Calculated properties

| formula | symmetry | case | method | remark | result |
|---|---|---|---|---|---|
| BaCa7Mn15BeP16(111) | Cm, #8 | - | r2SCAN | may be polar | surface energy σ 0.85 J/m² |
| ZrSnO3 | P2_1/c, #14 | - | HSE06 | - | volume per atom 14.3 Å3/atom |
| La31InO32Se8S16 | Cmm2, #35 | - | HSE06 | - | calculated electronic band gap 3.05 eV |
| Cs2InGaF6(0001) | R-3m, #166 | differently terminated | r²SCAN+rVV10 | may be polar | surface energy σ 0.30 J/m² |
| K3H(CO3) | R-3c, #167 | - | r²SCAN+rVV10 | - | D_calc 2.30 g/cm^3; energy above the convex hull of competing phases 17 meV/atom; cohesive energy per atom 4.20 eV/atom |
| Ni4Ga3Sb | R3 | (10-11) surface | r2SCAN | - | ΔE_ads of undissociated H2 at the r²SCAN level -0.52 eV |
| La3P2N(012) | Pnma, #62 | - | r2SCAN | - | surface energy σ 0.78 J/m² |
| LiTaO2 | P63/mmc | - | r2SCAN | - | volume per atom 9.5 Å3/atom |